When SiMe3(NMe2) adsorbed on hydroxylated monoclinic ZrO2(-111), with 4.5 bridging OH per nm² (associative (non-dissociative) adsorption at 0.75 nm⁻²) is calculated with r2SCAN+rVV10 (remark: a bond of the surface opens), the shortest N_ads–Zr_surf bond distance is 2.65 Å, the largest change in silicon-nitrogen bond length on adsorption is 0.065 Å, the largest change in carbon-nitrogen bond length on adsorption is 0.035 Å and the largest change in carbon-hydrogen bond length on adsorption is -0.011 Å.